Simulation summary

Q: What does PBE give for CdZrCSe (P3m1, trigonal) (uniaxially strained by +2% along [0001], zero transverse strain)?
A: The computed VBM–CBM gap is 0.90 eV.

Q: What does PBE+D3(BJ) give for Sn3GeO8 (Immm, orthorhombic) (uniaxially strained by -0.75% along [010])?
A: The computed VBM–CBM gap is 0.66 eV.